Simulation summary

1. CoPtNi₂Al₄ intermetallic in #99: DFT (LDA) density of states within about 0.2 eV of the Fermi level 0.455 states/eV per atom, spin polarisation near the Fermi level 6.79 %, largest spin moment on one atom 0.318 μB
2. ZnIr2Sn2 in P-3m1, (10-11) surface, 12.4 Å film: SOGGA calculated band gap 0.00 eV
3. barium calcium ruthenium oxide Ba₂CaRuO₆ in #225: SevenNet-0 (machine-learned potential) (remark: not the ground state) energy of formation -2.23 eV per atom
4. ZnAlNO in #29: DFT (PBEsol) bulk modulus 170 GPa